hexagonal Rh6CaAs4 (space group P-6m2) / r2SCAN / average phonon frequency of the Ca atoms 186 1/cm / average phonon frequency of the Rh atoms 148 1/cm / average phonon frequency of the As atoms 192 1/cm